Calculated properties

With PET-MAD-S 1.6 (machine-learned potential), we obtain for Ti3Nb3Al2C4 (P3m1) (ε_[11-20] = +2%, uniaxial) an energy relative to the unstrained structure of 4.713 meV/atom and a uniaxial stress (tension positive) of 5.737 GPa.
Calculations on InGa3Al2As6 (P3m1) (+0.5% biaxial strain parallel to (11-20)) with GFN1-xTB (tight binding) yield an energy relative to the unstrained structure of 0.378 meV/atom and an average in-plane normal stress (+ tensile, − compressive) of 0.537 GPa.
With r²SCAN, we obtain for Sc5In2N7 (C2/m) (-1.5% biaxial strain in the (001) plane) an energy relative to the unstrained structure of 8.163 meV/atom and an average in-plane normal stress (+ tensile, − compressive) of -7.170 GPa.
Calculations on TaWC2 (P4/mmm) (+3.6% biaxial strain parallel to (100)) with PBE (remark: doubtful) yield an energy relative to the unstrained structure of 51.19 meV/atom.
With rigid-ion Morse (force field), we obtain for Zn2SnGeO6 (R3) (-2% biaxial strain in the (0001) plane) an energy relative to the unstrained structure of 11.24 meV/atom and an average in-plane normal stress (+ tensile, − compressive) of -8.842 GPa.
Calculations on hexagonal lithium phosphide (P63/mmc) ((0001) in-plane biaxial strain of +3%, no out-of-plane cell relaxation) with revPBE+D3(BJ) yield an energy relative to the unstrained structure of 10.34 meV/atom and an average in-plane normal stress (+ tensile, − compressive) of 3.992 GPa.
Calculations on InAlN2 (P3m1) (+3% uniaxial strain along [0001]) with PBE yield an energy relative to the unstrained structure of 9.098 meV/atom and a uniaxial stress (tension positive) of 7.710 GPa.
With PBEsol, we obtain for ordered Al0.5Ga0.5VSe4 (C2) (-1.5% biaxial strain parallel to (001)) an energy relative to the unstrained structure of 1.762 meV/atom and an average in-plane normal stress (+ tensile, − compressive) of -0.768 GPa.
Calculations on ordered Sc0.5Ga0.5N (R-3m) ((0001) in-plane biaxial strain of +1%, no out-of-plane cell relaxation) with PBEsol yield an energy relative to the unstrained structure of 3.546 meV/atom and an average in-plane normal stress (+ tensile, − compressive) of 5.407 GPa.
With PBE, we obtain for LiCaGaAs2 (P3m1) ((0001) in-plane biaxial strain of -3.6%, no out-of-plane cell relaxation) an energy relative to the unstrained structure of 22.93 meV/atom and an average in-plane normal stress (+ tensile, − compressive) of -5.011 GPa.
Calculations on cubic perovskite barium zirconate (+3% biaxial strain parallel to (001)) with AM05 yield an energy relative to the unstrained structure of 26.69 meV/atom and an average in-plane normal stress (+ tensile, − compressive) of 9.166 GPa.
Calculations on cuprite (cuprous oxide) (+3% biaxial strain parallel to (111)) with rigid-ion Morse (force field) yield an energy relative to the unstrained structure of 8.633 meV/atom and an average in-plane normal stress (+ tensile, − compressive) of 3.900 GPa.
Calculations on Zr5CuPb3 (P63/mcm) (+1% biaxial strain in the (10-10) plane) with EAM (force field) yield an energy relative to the unstrained structure of -1.637 meV/atom and an average in-plane normal stress (+ tensile, − compressive) of -0.822 GPa.
With PBEsol, we obtain for beta-silicon nitride (uniaxial strain ∥ [1-100]: +2.4%, transverse dimensions constant) (remark: doubtful) an energy relative to the unstrained structure of 7.436 meV/atom.
Calculations on ordered Hf0.25Zr0.25Ti0.5N (Pmmm) (+2.4% biaxial strain parallel to (100)) with SevenNet-l3i5 (machine-learned potential) yield an energy relative to the unstrained structure of 18.44 meV/atom and an average in-plane normal stress (+ tensile, − compressive) of 11.00 GPa.
Calculations on Pt4Ge3Si3 (P-6m2) (+3% uniaxial strain along [11-20], other dimensions held) with PET-OMAD-S (machine-learned potential) yield an energy relative to the unstrained structure of 8.248 meV/atom and a uniaxial stress (tension positive) of 5.103 GPa.